DFT results

Task: estimate the r2SCAN result for HfWB2 in Amm2.
Answer: Hf-site Vzz 1.55 ×10²¹ V/m², asymmetry parameter of the electric field gradient at Hf 0.06, Hf quadrupolar coupling constant CQ (absolute value) 127 MHz, Hf NQR frequency ν_NQR (highest line) 27.1 MHz, W-site Vzz 10.4 ×10²¹ V/m² and asymmetry parameter of the electric field gradient at W 0.27